DFT (r2SCAN) run on LuAlO3 (R32) finished: D_calc = 7.567 g/cc, mean NN distance = 1.992 Å, length of lattice vector a = 5.253 Å, unit cell dimension c = 13.77 Å, ⟨dNN⟩ (Lu site, 6-fold coordination) = 2.216 Å [experimental value: LuAlO3 (perovskite, Pnma): density = 8.34 g/cm³ (single crystal)]
DFT (PBEsol) run on BaLu2Se3 (P-3m1) finished: D_calc = 8.049 g/cc, mean NN distance = 2.860 Å, length of lattice vector a = 4.058 Å, unit cell dimension c = 10.47 Å, ⟨dNN⟩ (Lu site, 6-fold coordination) = 2.803 Å
DFT (r2SCAN) run on ordered Mg0.4Cd0.4Hg0.2Se (Imm2) finished: D_calc = 5.170 g/cc, mean NN distance = 2.600 Å, length of lattice vector a = 4.308 Å, cell parameter along the b axis = 21.49 Å, unit cell dimension c = 6.029 Å, ⟨dNN⟩ (Se site, 4-fold coordination) = 2.628 Å
DFT (r2SCAN) run on MgSn2S2Se (Immm) finished: D_calc = 4.788 g/cc, mean NN distance = 2.777 Å, length of lattice vector a = 3.999 Å, cell parameter along the b axis = 5.738 Å, unit cell dimension c = 12.24 Å, ⟨dNN⟩ (Sn site, 6-fold coordination) = 2.931 Å
r2SCAN+D3(BJ) run on TaVCSe2 (P3m1) finished: D_calc = 8.362 g/cc, mean NN distance = 2.310 Å, length of lattice vector a = 3.225 Å, unit cell dimension c = 8.859 Å, ⟨dNN⟩ (V site, 3-fold coordination) = 2.126 Å
DFT (r2SCAN) run on InTa3B8 (P6/mmm) finished: D_calc = 9.749 g/cc, mean NN distance = 2.040 Å, length of lattice vector a = 3.069 Å, unit cell dimension c = 15.54 Å, ⟨dNN⟩ (In site, 12-fold coordination) = 3.199 Å
DFT (r2SCAN) run on BaCoNiAs2 (I-4m2) finished: D_calc = 6.747 g/cc, mean NN distance = 2.554 Å, length of lattice vector a = 3.998 Å, unit cell dimension c = 12.47 Å, ⟨dNN⟩ (As site, 4-fold coordination) = 2.342 Å
DFT (r2SCAN) run on Ca2Mg3Al (R-3m) finished: D_calc = 1.903 g/cc, mean NN distance = 3.195 Å, length of lattice vector a = 6.047 Å, unit cell dimension c = 14.89 Å, ⟨dNN⟩ (Al site, 6-fold coordination) = 3.034 Å
r2SCAN+D3(BJ) run on ordered Sn0.5Si0.5S0.5Se1.5 (P3m1) finished: D_calc = 4.990 g/cc, mean NN distance = 2.547 Å, length of lattice vector a = 3.607 Å, unit cell dimension c = 12.28 Å, ⟨dNN⟩ (Si site, 6-fold coordination) = 2.506 Å
DFT (r2SCAN) run on Be3CdS2Se2 (R3m) finished: D_calc = 4.114 g/cc, mean NN distance = 2.194 Å, length of lattice vector a = 3.679 Å, unit cell dimension c = 37.35 Å, ⟨dNN⟩ (Cd site, 4-fold coordination) = 2.565 Å
DFT (r2SCAN) run on Pt10InSn (C2/m) finished: D_calc = 18.96 g/cc, mean NN distance = 2.802 Å, length of lattice vector a = 9.299 Å, cell parameter along the b axis = 8.562 Å, unit cell dimension c = 4.889 Å, β (conventional cell) = 100.6 degrees
DFT (r2SCAN) run on Li3TaTe4 (P-43m) finished: D_calc = 4.040 g/cc, mean NN distance = 2.689 Å, length of lattice vector a = 6.640 Å, ⟨dNN⟩ (Li site, 4-fold coordination) = 2.801 Å
DFT (r2SCAN) run on Ga7P2As2Sb3 (R3m) finished: D_calc = 5.143 g/cc, mean NN distance = 2.464 Å, length of lattice vector a = 4.109 Å, unit cell dimension c = 70.55 Å, ⟨dNN⟩ (Ga site, 4-fold coordination) = 2.520 Å
DFT (r2SCAN) run on Ni6InSn5 (R32) finished: D_calc = 8.611 g/cc, mean NN distance = 2.554 Å, length of lattice vector a = 6.844 Å, unit cell dimension c = 15.12 Å, avg. distance from Sn to its 6 NNs = 2.602 Å, avg. distance from In to its 6 NNs = 2.631 Å
r2SCAN+rVV10 run on MgGeSe2 (P63mc) finished: D_calc = 4.112 g/cc, mean NN distance = 2.583 Å, length of lattice vector a = 4.003 Å, unit cell dimension c = 14.83 Å, average first-shell bond length around the Se site = 2.597 Å
DFT (r2SCAN) run on BaMg2Zn (R3m) finished: D_calc = 3.326 g/cc, mean NN distance = 3.015 Å, length of lattice vector a = 4.853 Å, unit cell dimension c = 18.45 Å, ⟨dNN⟩ (Zn site, 7-fold coordination) = 2.972 Å
DFT (r2SCAN) run on HfPdCoSi2 (I-4m2) finished: D_calc = 9.286 g/cc, mean NN distance = 2.424 Å, length of lattice vector a = 3.777 Å, unit cell dimension c = 10.03 Å, ⟨dNN⟩ (Co site, 8-fold coordination) = 2.502 Å
HSE06+D3 run on ordered Hf0.25Zr0.75Br2 (R3m) finished: D_calc = 6.058 g/cc, mean NN distance = 2.707 Å, length of lattice vector a = 7.004 Å, unit cell dimension c = 21.12 Å, ⟨dNN⟩ (Br site, 3-fold coordination) = 2.717 Å
r2SCAN+D3(BJ) run on WPtMo2S8 (P-6m2) finished: D_calc = 6.272 g/cc, mean NN distance = 2.411 Å, length of lattice vector a = 3.209 Å, unit cell dimension c = 24.56 Å, ⟨dNN⟩ (Pt site, 6-fold coordination) = 2.409 Å
DFT (r2SCAN) run on MgCd3 (I4/mmm) finished: D_calc = 7.047 g/cc, mean NN distance = 3.106 Å, length of lattice vector a = 4.414 Å, unit cell dimension c = 8.744 Å, ⟨dNN⟩ (Cd site, 12-fold coordination) = 3.111 Å
DFT (r2SCAN) run on YLuNi2Sb2 (P-4m2) finished: D_calc = 8.383 g/cc, mean NN distance = 2.713 Å, avg. distance from Y to its 4 NNs = 2.736 Å, avg. distance from Lu to its 4 NNs = 2.702 Å
rVV10 run on NbO2F (Cc) finished: D_calc = 4.097 g/cc, mean NN distance = 1.928 Å, length of lattice vector a = 9.280 Å, cell parameter along the b axis = 5.478 Å, unit cell dimension c = 5.598 Å, β (conventional cell) = 124.9 degrees [experimental value: NbO2F (Pm-3m): density = 4 g/cm³]
DFT (r2SCAN) run on CuHg2GaS4 (I-42m) finished: D_calc = 6.237 g/cc, mean NN distance = 2.371 Å, length of lattice vector a = 5.542 Å, unit cell dimension c = 11.49 Å, ⟨dNN⟩ (Cu site, 4-fold coordination) = 2.316 Å
DFT (r2SCAN) run on In2Ga3AlSb6 (Pmm2) finished: D_calc = 5.344 g/cc, mean NN distance = 2.693 Å, length of lattice vector a = 4.437 Å, cell parameter along the b axis = 13.33 Å, unit cell dimension c = 6.287 Å, ⟨dNN⟩ (Sb site, 4-fold coordination) = 2.721 Å
DFT (r2SCAN) run on BaPd2P2 (I4/mmm) finished: D_calc = 6.502 g/cc, mean NN distance = 2.625 Å, length of lattice vector a = 4.217 Å, ⟨dNN⟩ (Pd site, 4-fold coordination) = 2.413 Å
DFT (r2SCAN) run on Ca4TeSF4 (C2/m) finished: D_calc = 3.339 g/cc, mean NN distance = 2.413 Å, length of lattice vector a = 14.86 Å, cell parameter along the b axis = 4.027 Å, unit cell dimension c = 7.450 Å, β (conventional cell) = 117.9 degrees
DFT (r2SCAN) run on B3As2Sb (P3m1) finished: D_calc = 5.537 g/cc, mean NN distance = 2.095 Å, length of lattice vector a = 3.502 Å, unit cell dimension c = 8.586 Å, ⟨dNN⟩ (B site, 4-fold coordination) = 2.146 Å
DFT (r2SCAN) run on In3Ga2As4Bi (R3m) finished: D_calc = 5.891 g/cc, mean NN distance = 2.568 Å, length of lattice vector a = 4.273 Å, unit cell dimension c = 53.08 Å, ⟨dNN⟩ (Bi site, 4-fold coordination) = 2.833 Å
DFT (r2SCAN) run on LaCuZnGe2 (I-4m2) finished: D_calc = 7.293 g/cc, mean NN distance = 2.662 Å, length of lattice vector a = 4.263 Å, unit cell dimension c = 10.35 Å, ⟨dNN⟩ (Cu site, 4-fold coordination) = 2.511 Å
DFT (r2SCAN) run on K2LiScI6 (I4/m) finished: D_calc = 3.858 g/cc, mean NN distance = 3.052 Å, length of lattice vector a = 7.983 Å, unit cell dimension c = 12.04 Å, avg. distance from I to its 2 NNs = 2.947 Å
DFT (r2SCAN) run on ZrVNiSi3 (Amm2) finished: D_calc = 5.440 g/cc, mean NN distance = 2.470 Å, length of lattice vector a = 3.621 Å, cell parameter along the b axis = 3.670 Å, unit cell dimension c = 13.10 Å, ⟨dNN⟩ (V site, 10-fold coordination) = 2.539 Å
DFT (r2SCAN) run on ScNb5 (Cmmm) finished: D_calc = 7.531 g/cc, mean NN distance = 2.844 Å, length of lattice vector a = 4.744 Å, cell parameter along the b axis = 9.937 Å, unit cell dimension c = 4.766 Å, average first-shell bond length around the Nb site = 3.030 Å